DFT results

crystal & symmetry & case & functional & remark & result \\
\hline
(2×1)-reconstructed Si(100) surface with each dimer atom capped by one F & - & surface Si atom (bonded to 3 Si, and to O of the adsorbate; 1.5 Å below the adsorbate-free surface's top heavy atom) beside reacted Si(OEt)4 (split into C6H15FO3Si (with F from the slab, with no bond to the surface) and C2H5O (on Si)), 0.85 nm⁻² coverage & r2SCAN ΔSCF on r2SCAN+rVV10 geometries & its lab check passed, but had no case like this; other products may be lower & Si 2p3/2 binding energy (referenced to the vacuum level of the adsorbate-free surface, calibrated to one measured line) 106.18 eV; silicon 2p3/2 core-electron binding energy shift (ΔCEBE) from the same level in the substrate 0.64 eV; initial-state contribution to the Si 2p3/2 core-level shift relative to the substrate peak 0.24 eV; relaxation contribution to the Si 2p3/2 chemical shift with respect to the substrate peak 0.40 eV \\
the aqueous cleavage of the Si-O bond of SiF-O at a corner of the cage Si4O6, whose other corners bear H (a cluster model of SiO2) by water (helped by H3PO4) & - & 3 further explicit waters, etchant at 1 mol/L, associative path & ωB97M-V/C-PCM//B3LYP-D4 & this method missed its lab check; the change with temperature is unreliable & log10 of the Eyring rate constant per bond (s⁻¹) at 80 °C and 1 M etchant 3.4; log10 of the Eyring rate constant per bond (s⁻¹) at 160 °C and 1 M etchant 3.1 \\
Pd1 Si1 & No. 62 & unsupported 0.69-nm-thick nanosheet with (010) faces, made, 4-atomic-layer-thick film & RPBE on rescaled r2SCAN geometries & not checked against measurements & formation energy per atom relative to the parent bulk crystal at 0 K 0.308 eV per atom; effective surface energy γ$_{eff}$ at 0 K (excess energy per nominal area) 1.13 J/m^2 \\
rearranged form of bare monoclinic HfO2(001), then modified (O replaced by 2 Br: 2.8 per nm²) & - & recoil ejection of HfBr from the surface, kick along the outward normal to the group HfBr as a whole, which has 3 Hf-O and 1 Hf-Br bonds to the surface and whose Hf lies 2.47 Å below the highest atom, 1.06 nm² cell at 0 K, one trajectory after a recoil of 15.04 eV, the departing fragment being the kicked atoms with any ligands that hung on them, less any that have broken away & r2SCAN molecular dynamics & may be off, as the trajectory didn't conserve energy well & restoring (binding) force on the ejecting fragment at 190.48 fs 3.07 eV/Å \\
a-SiO$_{2}$ (4.1 OH/nm²) & - & reaction O-H* + Ta(NMe2)5 → O-Ta(NMe2)4* + HNMe2 (first ligand exchange), 1.45 nm² supercell & HSE06-D3(BJ)//r2SCAN+rVV10 & one patch of a glass that a learned potential made & energy of the slab's lowest unoccupied state relative to the vacuum level after reaction and removal of any gas-phase product -1.26 eV \\
Pt & No. 225 & Br at a vacancy trap site, Br adjacent to 12 Pt & PBEsol on rescaled r2SCAN geometries & not checked against measurements; run without spin, though r2SCAN would give the crystal moments; the small cell strains the interstitial, raising its energy & binding energy of interstitial bromine to the vacancy excluding ZPE (positive for attraction) 5.16 eV; E$_{b}$(Br–vacancy) for interstitial Br (positive = bound, incl. r²SCAN ZPE) 5.20 eV \\
stibnite Sb$_{2}$S$_{3}$ & - & nitrogen interstitial & DD-RSH-CAM & a lower state may be missing; an unsure finite-size correction; a charge may not be stable; this method missed its lab check & (5+/4+) transition level above the valence band 0.30 eV; (5+/4+) transition level below the conduction band 1.51 eV \\
migration of Cl along a Σ3 [1-10](112) symmetric tilt grain boundary in fcc-Ir & - & - & PBEsol & the same calculation in r2SCAN missed its lab check & diffusion barrier of the Cl_IrV_Ir pair along [1-10] 2.08 eV; diffusion barrier of the Cl_IrV_Ir pair along [11-1] 2.23 eV; migration activation energy E$_{m}$ of interstitial(cy) Cl parallel to [1-10] 0.82 eV; migration activation energy E$_{m}$ of interstitial(cy) Cl parallel to [11-1] 3.24 eV \\